Calculated properties

Cu₃Pd (#166), with -1% equibiaxial strain applied parallel to (111) / rVV10 / density of states N(E) averaged over approximately EF ± 0.4 eV: 0.355 states/eV per atom